Calculated properties

Ca2NI (P63/mmc), +1% biaxial strain in the (10-10) plane
functional: r2SCAN+D3(BJ)-ATM
E_strain: 1.660 meV/atom
average of the two in-plane principal stresses (tension taken as positive): 1.165 GPa